First-principles data

ScTaN2 [R3m] by r2SCAN => E_f -1.76 eV per atom
Sr4TeS3 [R-3m] by r2SCAN+rVV10 => volume per atom 29.4 Å3/atom
YAcO2S [P4mm] by r2SCAN => mean atoms-in-molecules (AIM) basin volume for Y 14.5 Å^3, mean atoms-in-molecules (AIM) basin volume for Ac 23.3 Å^3, mean atoms-in-molecules (AIM) basin volume for O 16.4 Å^3, mean atoms-in-molecules (AIM) basin volume for S 36.4 Å^3
RbCoSbCl6 [P312] by r2SCAN+U+rVV10 => effective density of states for holes at T = 300 K 8.2e+20 cm^-3, separation of the two highest valence bands in the VBM spin channel 0.91 eV, separation of the valence-band edges of the two spin channels 0.10 eV
InNb3Te3 (indium niobium telluride) [P21/m] by r2SCAN+rVV10 => volume per atom 25.1 Å3/atom
Ba3La2UN6 [C2/m] by r2SCAN shifted to the HSE06 gap => n at 589 nm along the indicatrix axis 14° from the crystallographic c axis 2.92, principal refractive index at 589 nm (32° from a) 2.99, real part of the refractive index for E ∥ b at 589 nm 3.02
InSAt [P21/c] by r2SCAN+rVV10 => modulus of the sulfur nuclear quadrupole coupling e²Qq/h 11.8 MHz, highest NQR transition frequency for S 6.22 MHz, main component Vzz of the EFG tensor at At 136 ×10²¹ V/m², asymmetry parameter of the electric field gradient at At 0.07
Sr2GeTe2S2 [P21/m] by r2SCAN+rVV10 => valence-band separation Ev1 − Ev2 0.59 eV